DFT results

We ran HSEsol on monoclinic BaAs₃ (space group P2₁/c, #14) and found that its calculated smallest direct gap is 1.789 eV.
We ran PET-OMAD-S (machine-learned potential) on tetragonal Zr₄TiIn₃ (space group I4/mmm, #139) and found that its lowest optical phonon at the zone centre (negative if imaginary) is 94.70 cm⁻¹.
We ran LDA (VWN) on L12 TmPt₃ and found that its density of states within about 0.2 eV of the Fermi level is 4.229 states/eV per atom, its mean Fermi velocity is 0.858 10⁵ m/s, its spin polarisation near the Fermi level is -81.99 % and its largest spin moment on one atom is 1.627 μB.
When a (100)-oriented film of Nb₂Au (thickness of about 8 Å, with substitution of the outermost Nb by Zr) is calculated with HSE06, the calculated band gap is 0.00 eV.
We ran PBEsol on the (100) surface of NbVN2 (space group Imm2) (8.5 Å film) and found that its work function is 4.04 eV.
When the (100) surface of TaNiP (space group Pnma) (12.1 Å film) is calculated with HSE06 (remark: doubtful: it includes the strain energy of another functional's geometry), the surface energy is 2.72 J/m2.
We ran evGW0@PBEsol on substitutional Ga on the Al site in orthorhombic AgAlSSe (space group I2₁2₁2₁, #24) (on 1 of 8 sublattice sites) and found that its calculated widest gap near the Fermi level is 2.314 eV and its calculated gap between filled and empty levels is 2.314 eV.
When triclinic Li₅CuO₄ (space group P-1, #2) is calculated with PBEsol (remark: without LO-TO splitting), the highest zone-center phonon frequency is 622 cm-1.
When orthorhombic Sr₂MgBiP (space group Cmc2₁, #36) is calculated with r2SCAN, the transverse speed of sound in a polycrystal is 2.290 km/s and the elastic Debye temperature is 239.9 K.
When orthorhombic HfAs(010) (space group Cmcm, #63) (9.7 Å slab) is calculated with HSE12s, the work function is 4.47 eV.
When tetragonal YCuC (space group P4₂/mmc, #131) is calculated with vdW-DF, the density of states within about 0.4 eV of the Fermi level is 0.338 states/eV per atom.
When a neutral Ca vacancy in Ca3Al3Si2TaO14 (space group P321) (46-atom cell) is calculated with r2SCAN+rVV10 (remark: doubtful: the cell isn't fully relaxed), the net spin moment of the cell is 2 μB and the largest spin moment on one atom is 0.447 μB.
When a 2D slab of orthorhombic TlCrO₂Cl₂ (space group Pmm2, #25) (2-layer) is calculated with r2SCAN (remark: doubtful), the electron affinity is 6.33 eV.
We ran PET-OMat-S (machine-learned potential) on neutral Ne at an interstitial site in orthorhombic Y₂Zn₃Ge (space group Fmmm, #69) (vs. pure elements, 36 atoms/cell) and found that its formation energy is 2.61 eV.
When hexagonal MnFe₂Co(11-20) (space group P-6m2, #187) (6.1 Å slab) is calculated with r2SCAN (remark: doubtful), the work function is 3.84 eV.
We ran HSE06 on a neutral Bi interstitial in Mg4Bi3 (space group I-43d) (28-atom cell) and found that its density of states within about 0.4 eV of the Fermi level is 0.309 states/eV per atom.
When CsCl-type CsH(110) (space group Pm-3m, #221) (15.8 Å slab) is calculated with vdW-DF-C09, the ionization energy is 2.59 eV.
When substitutional Na on the K site in monoclinic KCNSe (space group P2₁/c, #14) (on 1 of 8 sublattice sites) is calculated with r2SCAN+D3(BJ) (remark: doubtful: the cell isn't fully relaxed), the substitution energy is 0.41 eV.
When Fe2CoPt (space group P-6m2) is calculated with r2SCAN, the density of states within about 0.4 eV of the Fermi level is 0.771 states/eV per atom, the spin polarisation near the Fermi level is -61.00 % and the largest spin moment on one atom is 3.106 μB.
When Fe substituting for Ru in RuI3 (space group P63/mcm) (1 in 6) is calculated with r2SCAN+rVV10 (remark: doubtful: the cells may be in different spin or electronic states, so their differences needn't come from the stated change), the substitution energy is -0.67 eV.
When trigonal TiWN₂(11-20) (space group P3m1, #156) (6.1 Å slab) is calculated with r2SCAN+D3(BJ), the surface energy is 1.71 J/m2.
We ran r2SCAN on C substituting for N (next to 6 Nb) in TiNb2N3 (space group P-6m2) (1 in 12) and found that its density of states within about 0.4 eV of the Fermi level is 0.493 states/eV per atom.
We ran r2SCAN on substitutional Br on the S site in tetragonal Be₂SSe (space group I-42d, #122) (on 1 of 8 sublattice sites) and found that its substitution energy is 3.02 eV.
We ran PBEsol on substitutional Mo on the Ta site in cubic TaCo₂ (space group Fd-3m, #227) (on 1 of 8 sublattice sites) and found that its lattice constant a is 6.630 Å, its mean distance from the doped site to its 16 nearest neighbours is 2.763 Å and its change in volume per atom is -0.606 %.